Calculated properties

Within PET-MAD-S 1.6+D3(BJ) (machine-learned potential), zinc-blende InP [F-43m] is found to have a bulk modulus B of 67 GPa. As measured, it has a bulk modulus of 71 GPa (cubic). ordered V3Sn0.25Ge0.25Si0.5 [Fm-3] was studied in PET-OMat-S (machine-learned potential), where its bulk modulus B equals 163 GPa. Within PBE+D4, AlSb is found to have a bulk modulus B of 54 GPa. When AlSb (F-43m) is measured, the bulk modulus is 58.2 GPa (zincblende). Within SevenNet-0 (machine-learned potential), Ni2InSb [Pmn21] is found to have a bulk modulus B of 107 GPa. CdZn5Se6 [P3m1] was studied in LDA, where its bulk modulus B equals 68 GPa. Within EAM (force field), TaW3Ag [Cm] is found to have a bulk modulus B of 225 GPa. BeCdHg2Zn4Se4Te4 [Fmm2] was studied in PET-OMat-S+D3(BJ) (machine-learned potential), where its bulk modulus B equals 50 GPa. Na4H3F [Pm-3m] was studied in PW91, where its bulk modulus B equals 28 GPa. Sn4GeCSi10 [Cm] was studied in SevenNet-0 (machine-learned potential), where its bulk modulus B equals 63 GPa. Ba2Sr2MoRuO8 [Amm2] was studied in MACE-MPA-0 (machine-learned potential), where its bulk modulus B equals 99 GPa. Within MACE-MPA-0 (machine-learned potential), Ca3CdC4O12 [P-1] is found to have a bulk modulus B of 75 GPa. Within MACE-MPA-0 (machine-learned potential), Mg12Co5Ni [C222] is found to have a bulk modulus B of 63 GPa. Within PET-MAD-S 1.6 (machine-learned potential), Hf3TiC4 [P4/mmm] is found to have a bulk modulus B of 220 GPa. Within SevenNet-l3i5 (machine-learned potential), Mg3ZnF8 [Immm] is found to have a bulk modulus B of 91 GPa. ordered LiAl0.5In0.5Se2 [I-4] was studied in PET-OMAD-S (machine-learned potential), where its bulk modulus B equals 36 GPa. Cd3ZnTe2Se2 [Cmm2] was studied in PET-OMAD-S (machine-learned potential), where its bulk modulus B equals 47 GPa. Within MACE-MPA-0 (machine-learned potential), BaSr3Hg2Bi4 [Cm] is found to have a bulk modulus B of 28 GPa. ordered Ta0.8Nb0.2C [C2/m] was studied in PET-OMAD-S (machine-learned potential), where its bulk modulus B equals 301 GPa. Within PET-OMat-S (machine-learned potential), LaIrCd [P-62m] is found to have a bulk modulus B of 89 GPa. ScInO3 [R-3] was studied in PBEsol, where its bulk modulus B equals 178 GPa. ordered W0.5Mo0.5VO5 [P-4] was studied in SevenNet-l3i5+D3(BJ) (machine-learned potential) (remark: doubtful: it relaxed to a cell whose proportions differ from the given one's by over 8%), where its bulk modulus B equals 29 GPa. MgAu2TiGe2 [R3m] was studied in PBEsol, where its bulk modulus B equals 108 GPa. Hf5CN4 [I4/m] was studied in PET-OMAD-S (machine-learned potential), where its bulk modulus B equals 262 GPa. TiSiO4 [Cmmm] was studied in MACE-MPA-0+D3(BJ) (machine-learned potential), where its bulk modulus B equals 263 GPa.